[N12] Sr2MgAu4Ge3 [P-4m2], neutral Mg-on-Au antisite (site 3 of 3), 30-atom cell: density of states within about 0.4 eV of the Fermi energy = 0.415 states/eV per atom
[r²SCAN+rVV10] TaPt₂SSe₅ [No. 8]: density of states within about 0.4 eV of the Fermi energy = 0.432 states/eV per atom
[DFT (r2SCAN)] TiIrP [No. 62], neutral antisite titanium on the iridium sublattice (TiIr), 24-site supercell: density of states within about 0.4 eV of the Fermi energy = 0.486 states/eV per atom
[hybrid DFT (HSE06)] Hf5Ti5Ge6 [Amm2], neutral Ge vacancy (site 3 of 4), 32-atom cell: density of states within about 0.4 eV of the Fermi energy = 0.483 states/eV per atom
[DFT (r2SCAN)] Co₇Ge [No. 25]: density of states within about 0.4 eV of the Fermi energy = 0.804 states/eV per atom, spin polarization ratio near the Fermi energy = -63.61 %, largest local spin magnetic moment μ_spin = 1.911 Bohr magnetons
[DFT (r2SCAN)] Mo4MnB2Si [Fmmm], Re substituting for Mo, 1 in 16 (remark: not the ground state): density of states within about 0.4 eV of the Fermi energy = 0.533 states/eV per atom, spin polarization ratio near the Fermi energy = 17.63 %, total spin magnetic moment of the cell = 11.25 Bohr magnetons, largest local spin magnetic moment μ_spin = 2.761 Bohr magnetons
[r²SCAN+SOC] CaCu₄In₈ [No. 12], neutral antisite calcium on the indium sublattice (CaIn) (10-fold site), 26-site supercell: density of states within about 0.4 eV of the Fermi energy = 0.307 states/eV per atom
[DFT (PBEsol)] Nb₇Mo₅ [No. 65], neutral molybdenum vacancy defect (VMo) (next to 4 Mo and 4 Nb), 24-site supercell: density of states within about 0.4 eV of the Fermi energy = 0.938 states/eV per atom
[BEEF-vdW] Ta6Ru7 [R-3m]: density of states within about 0.4 eV of the Fermi energy = 1.156 states/eV per atom
[OFR2] MgSc₂Zr [No. 123], titanium substitutional on zirconium (TiZr), 1 out of 8: density of states within about 0.4 eV of the Fermi energy = 1.085 states/eV per atom
[DFT (LDA)] MgCuO₂ [No. 67], neutral copper vacancy defect (VCu), 32-site supercell: density of states within about 0.4 eV of the Fermi energy = 0.315 states/eV per atom
[DFT (LDA)] RhAl5 [I4/mcm]: density of states within about 0.4 eV of the Fermi energy = 0.336 states/eV per atom
[v2-sregTM] Ni₅As [No. 12]: density of states within about 0.4 eV of the Fermi energy = 1.274 states/eV per atom
[r²SCAN+D3(BJ)] ZrV₂SnSe₈ [No. 10]: density of states within about 0.4 eV of the Fermi energy = 0.508 states/eV per atom, spin polarization ratio near the Fermi energy = 61.96 %, largest local spin magnetic moment μ_spin = 1.551 Bohr magnetons
[BEEF-vdW] ZrIr2In [P4/mmm]: density of states within about 0.4 eV of the Fermi energy = 0.406 states/eV per atom
[optB86b-vdW] Hf4Bi2AsP [P-3m1], neutral Hf interstitial, 32-atom cell: density of states within about 0.4 eV of the Fermi energy = 0.380 states/eV per atom
[r²SCAN+rVV10] Mg₃Pd₂Ag₃ [No. 189], manganese substitutional on magnesium (MnMg), 1 out of 9: density of states within about 0.4 eV of the Fermi energy = 0.321 states/eV per atom, spin polarization ratio near the Fermi energy = -3.44 %, total spin magnetic moment of the cell = 4.495 Bohr magnetons, largest local spin magnetic moment μ_spin = 4.321 Bohr magnetons
[DFT (PBEsol)] MgLaPd₂Zn [No. 119], neutral antisite zinc on the palladium sublattice (ZnPd), 25-site supercell: density of states within about 0.4 eV of the Fermi energy = 0.525 states/eV per atom
[DFT (r2SCAN)] Ti₆IrGe₂ [No. 189]: density of states within about 0.4 eV of the Fermi energy = 0.968 states/eV per atom
[HSE06+D3(BJ)] 1T-HfTe₂, lanthanum substitutional on hafnium (LaHf), 1 out of 9: density of states within about 0.4 eV of the Fermi energy = 0.159 states/eV per atom
[DFT (r2SCAN)] Mg₉AgIn₂ [No. 123], neutral antisite silver on the indium sublattice (AgIn), 48-site supercell: density of states within about 0.4 eV of the Fermi energy = 0.383 states/eV per atom
[DFT (PBEsol)] HfRh₂Ga [No. 139], neutral gallium vacancy defect (VGa), 32-site supercell: density of states within about 0.4 eV of the Fermi energy = 0.346 states/eV per atom
[DFT (r2SCAN)] L12-ordered CrPt₃, silicon substitutional on chromium (SiCr), 1 out of 8: density of states within about 0.4 eV of the Fermi energy = 1.034 states/eV per atom, spin polarization ratio near the Fermi energy = 47.51 %, total spin magnetic moment of the cell = 21.85 Bohr magnetons, largest local spin magnetic moment μ_spin = 3.255 Bohr magnetons
[r²SCAN+D3(BJ)] NbSn₂S₆ [No. 12], lead substitutional on tin (PbSn), 1 out of 12 (remark: doubtful: the cells may differ in a second way, such as a distortion that only some of them made, so their differences needn't come from the stated change): density of states within about 0.4 eV of the Fermi energy = 0.236 states/eV per atom